Computed values

Crystal	Symmetry	System	Theory	Remark	Energy of formation [eV]
Ni4GeSi	P4mm	neutral Ni vacancy (5-fold site), 24-atom cell, from the pure elements	optB88-vdW	doubtful: it includes the strain energy of another functional's geometry	0.8
Al3 La2 Zn5	P-4m2	neutral He in an interstitial position, 30-atom cell, from the pure elements	hybrid DFT (HSE06)	doubtful: it includes the strain energy of another functional's geometry	1.9
Nb3 V1	Fm-3m	neutral vacant Nb site (next to 8 Nb), 32-atom cell, V-rich	DFT (r2SCAN)	-	1.6
Ti1 W2	I4/mmm	neutral W-on-Ti antisite, 27-atom cell, W-rich	hybrid DFT (HSE06)	doubtful: it includes the strain energy of another functional's geometry	-0.4
Ag1 Hf1 S4 Y1	Imma	neutral S-on-Hf antisite, 28-atom cell, from the pure elements	TPSS	doubtful: it includes the strain energy of another functional's geometry	7.3
Nb3 Zn1	Pm-3n	neutral Zn-on-Nb antisite, 32-atom cell, Nb-rich	MACE-MPA-0 (machine-learned potential)	-	0.1
Al1 La1 O6 Ti2	Pmc2$_{1}$	neutral vacant Al site, 40-atom cell, from the pure elements	DFT-PBEsol	-	-0.4
Al1 In2 O6 V1	R3	neutral vacant In site (site 2 of 2), 40-atom cell, from the pure elements	DFT (r2SCAN)	-	2.0